## Cu substituting for Ru at the Σ3 (112)[1-10] symmetric tilt grain boundary in CsCl-type RuAl, one solute atom per 0.87 nm²
RPBE results
remark: not checked against measurements
impurity segregation energy at the most favourable site with respect to a substitutional lattice site in bulk RuAl (negative = exothermic): -0.13 eV